First-principles data

Rh5GeSi2 in P2/m | r2SCAN meta-GGA | net magnetization 0.00 μB/atom
Pd14AgSb in No. 123 | BEEF-vdW | net magnetization 0.00 μB/atom
Tb2NiSi in No. 38 | r2SCAN meta-GGA (remark: 4f moments left out) | net magnetization 0.00 μB/atom
SrHf44B90 in Cmmm | r2SCAN meta-GGA | net magnetization 0.00 μB/atom
MoGa15Ge4Sb8Te4 in No. 1 | r2SCAN+rVV10 | net magnetization 0.00 μB/atom
Mn2FeZnN in P4/mmm | r2SCAN meta-GGA | net magnetization 0.00 μB/atom
SrIn6 in No. 125 | r2SCAN+rVV10 | net magnetization 0.00 μB/atom
Gd2SCl4 in No. 15 | r2SCAN meta-GGA (remark: the magnetic order is undecided) | net magnetization 0.00 μB/atom
Hf2Be2In in No. 127 | r2SCAN meta-GGA | net magnetization 0.00 μB/atom
Y6BiS3 in No. 11 | r2SCANh (remark: the magnetic order is undecided) | net magnetization 0.12 μB/atom
Pr3BiO4Br4 in No. 25 | r2SCAN meta-GGA (remark: 4f moments left out) | net magnetization 0.00 μB/atom
Ba5Bi2O2 in No. 62 | r2SCAN meta-GGA | net magnetization 0.00 μB/atom
Na7Sr8Mn8PdH48 in P1 | HSE06 hybrid DFT (remark: the magnetic order is undecided) | net magnetization 0.07 μB/atom
Pd2S in No. 63 | r2SCAN meta-GGA | net magnetization 0.00 μB/atom
GaAsSe in No. 55 | r2SCAN+rVV10 | net magnetization 0.00 μB/atom
Mg3ZnTe4 in I-42m | HSE06 hybrid DFT | net magnetization 0.00 μB/atom